A Br atom (bonded to Hf; one of 2 alike) of intact adsorbed HfBr4 on monoclinic ZrO2(-111) hydroxylated to 4.5 bridged OH groups/nm² (adsorbate coverage of 0.75 per nm²) was studied in PBEsol ΔSCF on r²SCAN+rVV10 geometries (remark: its lab check passed, but had no case like this; a bond of the surface opens), where its Br 3d5/2 core ionization energy (relative to the vacuum level of the surface with no adsorbate, calibrated using one experimental peak) equals 73.24 eV.